{"compound": "AlRhTh", "space_group": "P-62m", "system": "(10-10) slab, slab thickness = 6.1 Å", "method": "SevenNet-0 (machine-learned potential)", "surface energy [J m⁻²]": 1.12}
{"compound": "O5Ti4", "space_group": "I4/m", "system": "(100) slab, slab thickness = 9.9 Å", "method": "r²SCAN+D3(BJ)-ATM", "vacuum work function [eV]": 2.35}
{"compound": "zincblende OZn", "system": "(110) slab, slab thickness = 11.3 Å", "method": "HSE06@PBE", "ionization potential [eV]": 7.41, "observed": "OZn (P63mc): ionisation energy 7.82 eV (photoemission threshold)"}
{"compound": "MgSeTeZn", "space_group": "P3m1", "system": "Te_{i}⁰, 36-atom simulation cell", "method": "HSE06@PBE", "theoretical maximum gap around the Fermi energy [eV]": 1.456, "theoretical E_LUMO − E_HOMO [eV]": 1.456}
{"compound": "FeNi3", "space_group": "I4/mmm", "system": "(100) slab, slab thickness = 7.1 Å", "method": "DFT (PBE)", "nearest-neighbor distance averaged over all atoms [Å]": 2.447, "extent of the slab's atomic coordinates along the surface normal [Å]": 5.224, "shortest interatomic distance d_min [Å]": 2.439}
{"compound": "GeSb4Te4", "space_group": "P-3m1", "system": "Bi_{Sb} (6-fold site), 1 out of 16", "method": "PET-OMAD-S (machine-learned potential)", "substitution energy E_sub [eV]": -0.23}
{"compound": "Ge", "system": "(111) slab, slab thickness 9.8 Å, H-passivated", "method": "DFT-LDA", "ionization potential [eV]": 4.58}
{"compound": "Al2AsP", "space_group": "P-4m2", "method": "DFT (PBEsol)", "remark": "doubtful", "average high-frequency dielectric constant": 8.909, "directionally averaged long-wavelength refractive index": 2.985}
{"compound": "Al3NiPt", "space_group": "P3m1", "method": "DFT (PBE)", "remark": "without LO-TO splitting", "highest optical phonon frequency at Γ [cm^-1]": 368}
{"compound": "GeHfO4", "space_group": "Cmmm", "system": "(100) slab, slab thickness = 9.8 Å", "method": "optB88-vdW", "remark": "doubtful: it includes the strain energy of another functional's geometry", "surface energy [J m⁻²]": 1.18}
{"compound": "Ti3Pb", "space_group": "P63/mmc", "system": "(0001) surface, 4.7 Å film", "method": "DFT (PBEsol)", "vacuum work function [eV]": 4.23}
{"compound": "GeSi3", "space_group": "R3m", "system": "(11-20) slab, slab thickness 11.6 Å, H-passivated", "method": "DFT-LDA", "theoretical band gap Eg [eV]": 0.83}